DFT results

reduced-density amorphous InGaZnO4 (ρ = 4.75 g cm⁻³), Ga atom (bonded to 4 O; 3.77 Å from the defect) at an O vacancy holding one H (charge -1; as H on metal; the missing O was bonded to 2 In, 1 Ga and 1 Zn; nearest metals Ga at 1.7 Å, Zn at 2.6 Å, In at 2.6 Å, In at 3.0 Å and Zn at 3.4 Å) / LAK on r2SCAN geometries (remark: such values missed their lab check; a learned potential made the glass; it may ionize in a larger cell; metals trap two of the electrons, and in HSE06 such forms are almost never as stable as charge +1; includes a lasting rearrangement of the glass) / quadrupole interaction constant C_Q of the ⁷¹Ga nucleus: -18.6 MHz
amorphous indium gallium zinc oxide with an atomic ratio of In:Ga:Zn = 1:3:6, Ga atom (bonded to 5 O; 3.63 Å from the defect) at interstitial H (charge -1; as a hydroxyl; nearest metals Zn at 2.3 Å, Zn at 2.4 Å, Ga at 2.4 Å, Zn at 2.7 Å and Zn at 2.9 Å) / LAK on r2SCAN geometries (remark: such values missed their lab check; a learned potential made the glass; metals trap two of the electrons, and in HSE06 such forms are almost never as stable as charge +1) / quadrupole interaction constant C_Q of the ⁷¹Ga nucleus: -18.7 MHz
amorphous Ga2O3, Ga atom (bonded to 6 O at 1.89 to 2.23 Å), defect-free, quenched sample 2 / r²SCAN (remark: such values missed their lab check; a learned potential made the glass) / quadrupole interaction constant C_Q of the ⁷¹Ga nucleus: 17.2 MHz / electric field gradient asymmetry parameter: 0.78